{"formula": "HfTi2Fe2Rh3Sn3", "sg": "Imm2, no. 44", "case": "double counting: fixed, bands: r2scan, kelvin: 600", "xc": "r2SCAN+DMFT at 600 K with a fixed double counting, paramagnetic", "paramagnetic DMFT band gap [eV]": 0.0, "largest PM-state long-lived site magnetic moment along one axis calculated with DMFT [μ_B]": 0.89, "maximum root-mean-square z component of the instantaneous local moment in DMFT [μ_B]": 1.84}
{"formula": "Mo3B", "sg": "Cmcm, no. 63", "xc": "r2SCAN+DMFT at 600 K with a fixed double counting, paramagnetic", "paramagnetic DMFT band gap [eV]": 0.0, "DMFT mass enhancement": 1.10, "Sommerfeld constant per formula unit calculated within DMFT [mJ/(mol K²)]": 6.5, "maximum root-mean-square z component of the instantaneous local moment in DMFT [μ_B]": 1.74, "largest PM-state long-lived site magnetic moment along one axis calculated with DMFT [μ_B]": 0.04}
{"formula": "Ni2Pd3Cu3", "sg": "P4mm, no. 99", "case": "double counting: fixed, bands: r2scan, kelvin: 600", "xc": "r2SCAN+DMFT at 600 K with a fixed double counting, paramagnetic", "paramagnetic DMFT band gap [eV]": 0.0, "largest PM-state long-lived site magnetic moment along one axis calculated with DMFT [μ_B]": 0.40, "maximum root-mean-square z component of the instantaneous local moment in DMFT [μ_B]": 1.03}
{"formula": "MnHfN", "sg": "P21/m, no. 11", "case": "double counting: fixed, bands: pbesol, kelvin: 600", "xc": "PBEsol+DMFT at 600 K with a fixed double counting, paramagnetic", "paramagnetic DMFT band gap [eV]": 0.0, "largest PM-state long-lived site magnetic moment along one axis calculated with DMFT [μ_B]": 2.79, "maximum root-mean-square z component of the instantaneous local moment in DMFT [μ_B]": 3.20}
{"formula": "Co10GeB3", "sg": "Fm-3m, no. 225", "xc": "r2SCAN+DMFT at 600 K with a fixed double counting, paramagnetic", "paramagnetic DMFT band gap [eV]": 0.0, "maximum root-mean-square z component of the instantaneous local moment in DMFT [μ_B]": 1.50, "largest PM-state long-lived site magnetic moment along one axis calculated with DMFT [μ_B]": 0.53}
{"formula": "Hg2CuTi-type Ti2FeAl", "case": "double counting: fixed, bands: pbesol, kelvin: 600", "xc": "PBEsol+DMFT at 600 K with a fixed double counting, paramagnetic", "paramagnetic DMFT band gap [eV]": 0.0, "DMFT mass enhancement": 1.50, "Sommerfeld constant per formula unit calculated within DMFT [mJ/(mol K²)]": 28.2, "largest PM-state long-lived site magnetic moment along one axis calculated with DMFT [μ_B]": 0.65, "maximum root-mean-square z component of the instantaneous local moment in DMFT [μ_B]": 1.90}
{"formula": "Ti4MnAl3", "sg": "P4/mmm, no. 123", "case": "double counting: fixed, bands: r2scan, kelvin: 600", "xc": "r2SCAN+DMFT at 600 K with a fixed double counting, paramagnetic", "paramagnetic DMFT band gap [eV]": 0.0, "largest PM-state long-lived site magnetic moment along one axis calculated with DMFT [μ_B]": 1.41, "maximum root-mean-square z component of the instantaneous local moment in DMFT [μ_B]": 2.36}
{"formula": "SrTcO3", "sg": "Pm-3m", "case": "u: 3.0, double counting: following, bands: pbesol, kelvin: 600", "xc": "PBEsol+DMFT at 600 K with U = 3 eV, paramagnetic", "paramagnetic DMFT band gap [eV]": 0.4, "largest PM-state long-lived site magnetic moment along one axis calculated with DMFT [μ_B]": 2.29, "maximum root-mean-square z component of the instantaneous local moment in DMFT [μ_B]": 2.61}
{"formula": "CrB2", "sg": "I41/amd, no. 141", "case": "double counting: fixed, bands: r2scan, kelvin: 600", "xc": "r2SCAN+DMFT at 600 K with a fixed double counting, paramagnetic", "paramagnetic DMFT band gap [eV]": 0.0, "largest PM-state long-lived site magnetic moment along one axis calculated with DMFT [μ_B]": 0.78, "maximum root-mean-square z component of the instantaneous local moment in DMFT [μ_B]": 2.06, "experimental value": "CrB2 (P6/mmm): band gap = 0 eV (a metal, no gap)"}
{"formula": "Ta2FeB2", "sg": "P4/mbm, no. 127", "case": "double counting: fixed, bands: pbesol, kelvin: 600", "xc": "PBEsol+DMFT at 600 K with a fixed double counting, paramagnetic", "paramagnetic DMFT band gap [eV]": 0.0, "DMFT local moment m_loc on long timescales [μ_B]": 1.55, "equal-time local moment from DMFT [μ_B]": 2.14}
{"formula": "Hf3Fe2CuSn3", "sg": "P-62m, no. 189", "case": "double counting: fixed, bands: pbesol, kelvin: 600", "xc": "PBEsol+DMFT at 600 K with a fixed double counting, paramagnetic", "paramagnetic DMFT band gap [eV]": 0.0, "DMFT mass enhancement": 1.83, "Sommerfeld constant per formula unit calculated within DMFT [mJ/(mol K²)]": 25.7, "largest PM-state long-lived site magnetic moment along one axis calculated with DMFT [μ_B]": 0.74, "maximum root-mean-square z component of the instantaneous local moment in DMFT [μ_B]": 1.92}
{"formula": "Ti2Mn3Si", "sg": "P63/mmc, no. 194", "case": "double counting: fixed, bands: pbesol, kelvin: 600", "xc": "PBEsol+DMFT at 600 K with a fixed double counting, paramagnetic", "paramagnetic DMFT band gap [eV]": 0.0, "DMFT mass enhancement": 1.80, "Sommerfeld constant per formula unit calculated within DMFT [mJ/(mol K²)]": 27.8, "largest PM-state long-lived site magnetic moment along one axis calculated with DMFT [μ_B]": 0.82, "maximum root-mean-square z component of the instantaneous local moment in DMFT [μ_B]": 2.18}
{"formula": "Cr3AlC", "sg": "Pm-3m", "case": "double counting: fixed, bands: r2scan, kelvin: 600", "xc": "r2SCAN+DMFT at 600 K with a fixed double counting, paramagnetic", "paramagnetic DMFT band gap [eV]": 0.0, "largest PM-state long-lived site magnetic moment along one axis calculated with DMFT [μ_B]": 0.78, "maximum root-mean-square z component of the instantaneous local moment in DMFT [μ_B]": 2.15}
{"formula": "Ti5Co8Cu2In5", "sg": "I4/m", "case": "double counting: fixed, bands: r2scan, kelvin: 600", "xc": "r2SCAN+DMFT at 600 K with a fixed double counting, paramagnetic", "paramagnetic DMFT band gap [eV]": 0.0, "largest PM-state long-lived site magnetic moment along one axis calculated with DMFT [μ_B]": 0.43, "maximum root-mean-square z component of the instantaneous local moment in DMFT [μ_B]": 1.57}
{"formula": "ScCo2Sn", "sg": "I4/mmm", "case": "u: 7.2, double counting: fixed, bands: pbesol, kelvin: 600", "xc": "PBEsol+DMFT at 600 K with U = 7.2 eV and a fixed double counting, paramagnetic", "paramagnetic DMFT band gap [eV]": 0.0, "DMFT mass enhancement": 1.97, "Sommerfeld constant per formula unit calculated within DMFT [mJ/(mol K²)]": 32.3, "largest PM-state long-lived site magnetic moment along one axis calculated with DMFT [μ_B]": 0.50, "maximum root-mean-square z component of the instantaneous local moment in DMFT [μ_B]": 1.44}
{"formula": "Sc2Nb3VN6", "sg": "P63/mcm, no. 193", "case": "double counting: following, bands: pbesol, kelvin: 600", "xc": "PBEsol+DMFT at 600 K, paramagnetic", "paramagnetic DMFT band gap [eV]": 0.0, "largest PM-state long-lived site magnetic moment along one axis calculated with DMFT [μ_B]": 2.00, "maximum root-mean-square z component of the instantaneous local moment in DMFT [μ_B]": 2.42}
{"formula": "Y3V4Ni2", "sg": "Fddd, no. 70", "case": "double counting: fixed, bands: pbesol, kelvin: 600", "xc": "PBEsol+DMFT at 600 K with a fixed double counting, paramagnetic", "paramagnetic DMFT band gap [eV]": 0.0, "DMFT mass enhancement": 1.60, "Sommerfeld constant per formula unit calculated within DMFT [mJ/(mol K²)]": 40.5, "largest PM-state long-lived site magnetic moment along one axis calculated with DMFT [μ_B]": 0.93, "maximum root-mean-square z component of the instantaneous local moment in DMFT [μ_B]": 2.24}
{"formula": "Ni2Pd3Cu2Au", "sg": "P4mm, no. 99", "xc": "r2SCAN+DMFT at 600 K with a fixed double counting, paramagnetic", "paramagnetic DMFT band gap [eV]": 0.0, "maximum root-mean-square z component of the instantaneous local moment in DMFT [μ_B]": 1.03, "largest PM-state long-lived site magnetic moment along one axis calculated with DMFT [μ_B]": 0.42}
{"formula": "FeTe", "sg": "P63/mmc, no. 194", "case": "double counting: following, bands: pbesol, kelvin: 600", "xc": "PBEsol+DMFT at 600 K, paramagnetic", "paramagnetic DMFT band gap [eV]": 0.0, "largest PM-state long-lived site magnetic moment along one axis calculated with DMFT [μ_B]": 3.62, "maximum root-mean-square z component of the instantaneous local moment in DMFT [μ_B]": 3.68}
{"formula": "ZrTi3Cr2Mn3Fe3", "sg": "P3m1, no. 156", "case": "double counting: fixed, bands: pbesol, kelvin: 600", "xc": "PBEsol+DMFT at 600 K with a fixed double counting, paramagnetic", "paramagnetic DMFT band gap [eV]": 0.0, "DMFT mass enhancement": 1.70, "Sommerfeld constant per formula unit calculated within DMFT [mJ/(mol K²)]": 70.9, "largest PM-state long-lived site magnetic moment along one axis calculated with DMFT [μ_B]": 0.81, "maximum root-mean-square z component of the instantaneous local moment in DMFT [μ_B]": 2.15}
{"formula": "Ti3Nb2Mn6Sn", "sg": "P-3m1, no. 164", "case": "j: 0.4, double counting: fixed, bands: r2scan, kelvin: 600", "xc": "r2SCAN+DMFT at 600 K with J = 0.4 eV and a fixed double counting, paramagnetic", "paramagnetic DMFT band gap [eV]": 0.0, "DMFT mass enhancement": 1.31, "Sommerfeld constant per formula unit calculated within DMFT [mJ/(mol K²)]": 37.6, "largest PM-state long-lived site magnetic moment along one axis calculated with DMFT [μ_B]": 0.29, "maximum root-mean-square z component of the instantaneous local moment in DMFT [μ_B]": 1.81}
{"formula": "Ni4Pd5Cu", "sg": "P4/mmm", "case": "double counting: fixed, bands: pbesol, kelvin: 600", "xc": "PBEsol+DMFT at 600 K with a fixed double counting, paramagnetic", "paramagnetic DMFT band gap [eV]": 0.0, "DMFT mass enhancement": 2.03, "Sommerfeld constant per formula unit calculated within DMFT [mJ/(mol K²)]": 127.8, "largest PM-state long-lived site magnetic moment along one axis calculated with DMFT [μ_B]": 0.51, "maximum root-mean-square z component of the instantaneous local moment in DMFT [μ_B]": 1.07}
{"formula": "Ti3MnC4", "sg": "Pm-3m", "case": "double counting: fixed, bands: r2scan, kelvin: 600", "xc": "r2SCAN+DMFT at 600 K with a fixed double counting, paramagnetic", "paramagnetic DMFT band gap [eV]": 0.0, "largest PM-state long-lived site magnetic moment along one axis calculated with DMFT [μ_B]": 2.47, "maximum root-mean-square z component of the instantaneous local moment in DMFT [μ_B]": 2.85}
{"formula": "CrAl3C3", "sg": "R3m", "case": "double counting: fixed, bands: r2scan, kelvin: 600", "xc": "r2SCAN+DMFT at 600 K with a fixed double counting, paramagnetic", "paramagnetic DMFT band gap [eV]": 0.0, "largest PM-state long-lived site magnetic moment along one axis calculated with DMFT [μ_B]": 1.69, "maximum root-mean-square z component of the instantaneous local moment in DMFT [μ_B]": 2.39}
{"formula": "MnNb15O11", "sg": "P4/mmm, no. 123", "case": "double counting: following, bands: pbesol, kelvin: 600", "xc": "PBEsol+DMFT at 600 K, paramagnetic", "paramagnetic DMFT band gap [eV]": 0.0, "DMFT mass enhancement": 1.15, "Sommerfeld constant per formula unit calculated within DMFT [mJ/(mol K²)]": 33.9, "largest PM-state long-lived site magnetic moment along one axis calculated with DMFT [μ_B]": 0.29, "maximum root-mean-square z component of the instantaneous local moment in DMFT [μ_B]": 1.92}
{"formula": "Ti4MnGaAl2", "sg": "Pmmm, no. 47", "case": "double counting: fixed, bands: r2scan, kelvin: 600", "xc": "r2SCAN+DMFT at 600 K with a fixed double counting, paramagnetic", "paramagnetic DMFT band gap [eV]": 0.0, "DMFT mass enhancement": 1.48, "Sommerfeld constant per formula unit calculated within DMFT [mJ/(mol K²)]": 38.6, "largest PM-state long-lived site magnetic moment along one axis calculated with DMFT [μ_B]": 0.95, "maximum root-mean-square z component of the instantaneous local moment in DMFT [μ_B]": 2.10}
{"formula": "Ti3CrFe2N", "sg": "Fd-3m", "case": "double counting: fixed, bands: pbesol, kelvin: 600", "xc": "PBEsol+DMFT at 600 K with a fixed double counting, paramagnetic", "paramagnetic DMFT band gap [eV]": 0.0, "DMFT mass enhancement": 1.40, "Sommerfeld constant per formula unit calculated within DMFT [mJ/(mol K²)]": 16.3, "largest PM-state long-lived site magnetic moment along one axis calculated with DMFT [μ_B]": 0.40, "maximum root-mean-square z component of the instantaneous local moment in DMFT [μ_B]": 2.06}
{"formula": "Ti4Mn2O", "sg": "Fd-3m, no. 227", "case": "double counting: fixed, bands: r2scan, kelvin: 600", "xc": "r2SCAN+DMFT at 600 K with a fixed double counting, paramagnetic", "paramagnetic DMFT band gap [eV]": 0.0, "DMFT mass enhancement": 1.26, "DMFT local moment m_loc on long timescales [μ_B]": 0.29, "equal-time local moment from DMFT [μ_B]": 2.07}
{"formula": "La2Pd3Cu2", "sg": "Cmcm, no. 63", "xc": "PBEsol+DMFT at 600 K with a fixed double counting, paramagnetic", "paramagnetic DMFT band gap [eV]": 0.0, "DMFT mass enhancement": 1.01, "Sommerfeld constant per formula unit calculated within DMFT [mJ/(mol K²)]": 6.3, "maximum root-mean-square z component of the instantaneous local moment in DMFT [μ_B]": 0.68, "largest PM-state long-lived site magnetic moment along one axis calculated with DMFT [μ_B]": 0.02}
{"formula": "Ti2Co3CuGa2", "sg": "P42/mcm, no. 132", "case": "double counting: fixed, bands: pbesol, kelvin: 600", "xc": "PBEsol+DMFT at 600 K with a fixed double counting, paramagnetic", "paramagnetic DMFT band gap [eV]": 0.0, "DMFT mass enhancement": 1.82, "Sommerfeld constant per formula unit calculated within DMFT [mJ/(mol K²)]": 41.0, "largest PM-state long-lived site magnetic moment along one axis calculated with DMFT [μ_B]": 0.54, "maximum root-mean-square z component of the instantaneous local moment in DMFT [μ_B]": 1.60}
{"formula": "La10ThCoNiSb11", "sg": "P1, no. 1", "case": "double counting: fixed, bands: r2scan, kelvin: 600", "xc": "r2SCAN+DMFT at 600 K with a fixed double counting, paramagnetic", "paramagnetic DMFT band gap [eV]": 0.0, "largest PM-state long-lived site magnetic moment along one axis calculated with DMFT [μ_B]": 0.64, "maximum root-mean-square z component of the instantaneous local moment in DMFT [μ_B]": 1.42}
{"formula": "Mn3NiSi4", "sg": "P21, no. 4", "case": "double counting: fixed, bands: r2scan, kelvin: 600", "xc": "r2SCAN+DMFT at 600 K with a fixed double counting, paramagnetic", "paramagnetic DMFT band gap [eV]": 0.0}